DFT results

We ran DD-PBE0 on HSE06 geometries on a defect pair of a Li dopant on an Al site and a Ge dopant on an Al site in wurtzite AlN (space group P63mc, #186) (charge 0, spin 1/2, about Cs symmetry, nucleus: N with 3 Al at 1.89 Å and 1 Li at 2.33 Å, with the most spin) and found that its a_iso(¹⁴N) is 20.9 MHz, its ¹⁴N anisotropic hyperfine constant b (A∥ = a + 2b) is 34.9 MHz, its ¹⁴N nuclear quadrupole coupling constant is 5.46 MHz and its Voronoi atomic spin population ρ is 0.745 electrons.